* tetragonal ZrTi2AgN (P4/mmm, No. 123): PET-OMAD-S (machine-learned potential) minimum optical phonon frequency ω_min at the Γ point (imaginary modes negative) 122.3 cm⁻¹